Simulation summary

amorphous SiO2 surface bearing 4.1 OH per square nanometer, etch step (*O)3Si(OH) + H3PO4(g) → (*O)2Si(OH)(OPO(OH)2) + *OH (H3PO4 breaking the Si-O back bond), initial d(Si-O) = 1.59, 1.62, 1.64, 1.65 Å at the reacting Si, 1.65 Å bond broken, cell area 1.45 nm²
functional: HSE06-D3(BJ)//r²SCAN+rVV10 with a CCSD(T) cluster correction
remark: r2SCAN+rVV10 missed its lab check on barriers; a higher saddle may lie on the way; one patch of a glass that a learned potential made; one site of one small amorphous model; the surface is metastable, as it has a lower form
Ea (from the adsorbed state): 1.18 eV
TS energy relative to isolated reactants: -0.25 eV
reverse activation energy: 1.06 eV